gaseous Rh(CH3O)2Cl by PBE0-D3(BJ)//ωB97X-D3(BJ) → singlet–triplet splitting E(T) − E(S) 11.1 kJ mol⁻¹